Simulation summary

Ta (P42/mnm), Rh interstitial migration by RPBE on r²SCAN geometries (remark: the same calculation in r2SCAN missed its lab check) => maximum saddle-point energy along the path, referenced to the guest atom on a substitutional site 4.20 eV